## IrAl (Pm-3m), Al randomly substituted for Ir, 2.8 defects per 100 lattice sites, i.e. 6% of the Ir sublattice
LDA on PBEsol geometries results
density of states at the Fermi level: 0.28 states/(eV atom)

## a-Al2O3 with an OH site density of 7.2 sites/nm², WCl5 adsorbed on a full inhibitor layer of bis(dimethylamino)dimethylsilane (bound by SiMe2(NMe2)2 + H* → SiC4H12N* + C2H7N; 1.8 per nm²), 1.11 nm² supercell, gas pressure 10 Pa
transition-state theory on optB88-vdW//r²SCAN+rVV10 results
remark: not checked against measurements; it binds more strongly between the inhibitors; one patch of a glass that a learned potential made; rates may be too high at low temperature; the slab has a lower form; with estimated vibrations
log10 of the equilibrium site occupancy (fraction of sites) by the intact molecule at 400 °C, neglecting reactions: -7.4